Task: estimate the r2SCAN-L result for a neutral Tl vacancy (site 1 of 2) in Mg2Tl in P31m (54-atom cell).
Answer: DOS near E$_F$ (about ±0.4 eV) 0.389 states/eV per atom

Q: What does OFR2 give for W substituting for Mo in Zn2Mo3O8 in P63mc (1 in 6) (remark: doubtful: this method may have relaxed the cell to another structure than the given one)?
A: The DOS near E$_F$ (about ±0.4 eV) is 0.088 states/eV per atom.

Q: What does r2SCAN+rVV10 give for a neutral Al vacancy (14-fold site) in ScFe4Al8 in I4/mmm (26-atom cell)?
A: The DOS near E$_F$ (about ±0.4 eV) is 0.513 states/eV per atom, the spin polarisation in the vicinity of the Fermi level is -37.54 %, the net magnetic moment of the simulation cell (spin only) is 14.03 Bohr magnetons and the maximum site-projected spin moment is 2.108 Bohr magnetons.

Q: What does r2SCAN meta-GGA give for WMo$_5$N$_3$ in P3m1?
A: The DOS near E$_F$ (about ±0.4 eV) is 0.554 states/eV per atom.

Q: What does DFT (PBEsol) give for Hf substituting for Zr in Zr2V3Mn in R-3m (1 in 8)?
A: The DOS near E$_F$ (about ±0.4 eV) is 1.135 states/eV per atom.

Task: estimate the HSE06 hybrid DFT result for Hf4AuGaN2 in P-6m2.
Answer: DOS near E$_F$ (about ±0.4 eV) 0.265 states/eV per atom

Task: estimate the DFT (PBEsol) result for VCu7Ru in Imm2.
Answer: DOS near E$_F$ (about ±0.4 eV) 0.545 states/eV per atom and mixing energy relative to VRu$_8$ and VCu$_8$ in the I4/mmm structure -7.808 meV/atom

Q: What does r2SCAN meta-GGA give for Pb substituting for Sb in SrZn3Sb3 in R-3 (1 in 12)?
A: The DOS near E$_F$ (about ±0.4 eV) is 0.342 states/eV per atom.

Q: What does optB88-vdW give for a neutral vacant iridium site (Vac$_{\mathrm{Ir}}$) (site 1 of 2) in Ti$_6$Ir$_7$Al$_{16}$ in Fm$\bar{3}$m (29-atom cell)?
A: The DOS near E$_F$ (about ±0.4 eV) is 0.480 states/eV per atom.

Q: What does DFT (PBEsol) give for a neutral vacant zirconium site (Vac$_{\mathrm{Zr}}$) in Zr$_2$TaGe$_2$ in P4/mbm (40-atom cell)?
A: The DOS near E$_F$ (about ±0.4 eV) is 0.542 states/eV per atom.

Task: estimate the r2SCAN meta-GGA result for nitrogen on the oxygen site (N$_{\mathrm{O}}$) in infinite-layer CaCuO$_2$ (1 in 16).
Answer: DOS near E$_F$ (about ±0.4 eV) 0.303 states/eV per atom

Task: estimate the optB88-vdW result for ScZrTe in P4/nmm.
Answer: DOS near E$_F$ (about ±0.4 eV) 0.740 states/eV per atom

Task: estimate the rVV10 result for scandium on the tungsten site (Sc$_{\mathrm{W}}$) (next to 1 S) in NbW$_3$S$_4$Te$_4$ in Pm (1 in 6).
Answer: DOS near E$_F$ (about ±0.4 eV) 0.562 states/eV per atom

Q: What does DFT (PBEsol) give for SrMgCu2Ga2 in C2/m?
A: The DOS near E$_F$ (about ±0.4 eV) is 0.400 states/eV per atom.

Task: estimate the MS-B86bl result for La2YGaN in P4/mmm.
Answer: DOS near E$_F$ (about ±0.4 eV) 0.496 states/eV per atom

Q: What does DFT (PBEsol) give for neutral hydrogen in an interstitial position (H$_{\mathrm{i}}$) in Ta$_2$Mo in I4/mmm (27-atom cell)?
A: The DOS near E$_F$ (about ±0.4 eV) is 0.844 states/eV per atom.

Task: estimate the r2SCAN+rVV10 result for Nb$_3$Fe$_7$CoAl in P3m1 (remark: not the ground state).
Answer: DOS near E$_F$ (about ±0.4 eV) 0.785 states/eV per atom, spin polarisation in the vicinity of the Fermi level 19.02 % and maximum site-projected spin moment 2.563 Bohr magnetons

Task: estimate the DFT (PBEsol) result for Ru$_7$CuAl$_6$ in P4/mmm.
Answer: DOS near E$_F$ (about ±0.4 eV) 0.886 states/eV per atom, G$_{Hill}$ 111.9 GPa, polycrystalline Young's modulus (Hill) 287.7 GPa, second-order elastic constant C$_{11}$ 327.0 GPa, second-order elastic constant C$_{12}$ 167.7 GPa and second-order elastic constant C$_{13}$ 172.6 GPa

Task: estimate the DFT (PBEsol) result for Pt$_2$NiZn in P4/mmm.
Answer: DOS near E$_F$ (about ±0.4 eV) 0.942 states/eV per atom

Task: estimate the BEEF-vdW result for a neutral N vacancy (site 1 of 2) in Hf5CN4 in I4/mmm (50-atom cell).
Answer: DOS near E$_F$ (about ±0.4 eV) 0.276 states/eV per atom

Task: estimate the r2SCAN meta-GGA result for a neutral antimony interstitial (Sb$_{\mathrm{i}}$) in Pt$_{12}$AuSb$_3$ in P4/mmm (32-atom cell) (remark: doubtful: the cell's symmetry or starting geometry may have kept it from a lower structure).
Answer: DOS near E$_F$ (about ±0.4 eV) 0.602 states/eV per atom

Q: What does DFT (PBEsol) give for tantalum on the niobium site (Ta$_{\mathrm{Nb}}$) in YNb$_2$Pd$_9$ in P4/mmm (1 in 8)?
A: The DOS near E$_F$ (about ±0.4 eV) is 0.872 states/eV per atom.

Q: What does MS-PBEl give for beryllium on the ruthenium site (Be$_{\mathrm{Ru}}$) in CsCl-type RuAl (1 in 16)?
A: The DOS near E$_F$ (about ±0.4 eV) is 0.644 states/eV per atom.

Q: What does r2SCAN meta-GGA give for a neutral In vacancy in YZnIn2 in P4/mmm (32-atom cell)?
A: The DOS near E$_F$ (about ±0.4 eV) is 0.419 states/eV per atom.

Q: What does r2SCAN+SOC give for Pb substituting for Si (site 5 of 6) in SnSi6C2Ge5 in R3m (1 in 18)?
A: The DOS near E$_F$ (about ±0.4 eV) is 0.060 states/eV per atom.

Task: estimate the HSE12s result for cubic perovskite BaNbO3 in Pm-3m (remark: doubtful: the k-mesh, or the interpolation on it, may be too coarse).
Answer: DOS near E$_F$ (about ±0.4 eV) 0.263 states/eV per atom

Task: estimate the DFT (PBEsol) result for a neutral C interstitial in IrIn8O8 in I4/mmm (34-atom cell).
Answer: DOS near E$_F$ (about ±0.4 eV) 0.016 states/eV per atom, net magnetic moment of the simulation cell (spin only) 0.000 Bohr magnetons and maximum site-projected spin moment 0.000 Bohr magnetons

Task: estimate the DFT (PBEsol) result for a neutral vacant silicon site (Vac$_{\mathrm{Si}}$) (site 1 of 4) in CSi$_7$ in P$\bar{4}$m2 (32-atom cell).
Answer: DOS near E$_F$ (about ±0.4 eV) 0.180 states/eV per atom

Q: What does r2SCAN meta-GGA give for a neutral vacant titanium site (Vac$_{\mathrm{Ti}}$) (14-fold site) in Ti$_3$IrO in I4/mcm (30-atom cell)?
A: The DOS near E$_F$ (about ±0.4 eV) is 0.675 states/eV per atom.

Q: What does r2SCAN-L give for Gd$_3$GaO in Pm$\bar{3}$m (remark: doubtful: the average over energy may be far from the value at the Fermi level itself, and can even change the other way)?
A: The DOS near E$_F$ (about ±0.4 eV) is 1.226 states/eV per atom.

Task: estimate the DFT (PBEsol) result for a neutral Cu vacancy (site 3 of 3) in Sc3Cu2Zn in P-3m1 (36-atom cell).
Answer: DOS near E$_F$ (about ±0.4 eV) 0.936 states/eV per atom

Q: What does DFT (PBEsol) give for oxygen on the nitrogen site (O$_{\mathrm{N}}$) (site 2 of 3) in Ti$_7$C$_2$N$_5$ in R$\bar{3}$m (6.67% O)?
A: The DOS near E$_F$ (about ±0.4 eV) is 0.346 states/eV per atom.